Calculated properties

Compound & Space group & Case & Functional & Result \\
\hline
IrGaS (011) surface & Pmn2$_1$, no. 31 & Ga termination above S, from the bulk band edges & DFT-HSE06 & electron affinity 4.54 eV \\
Mn$_8$CaS$_{16}$ & P$\bar{3}$m1, no. 164 & - & r2SCAN+rVV10 & net moment 1.04 μB per atom \\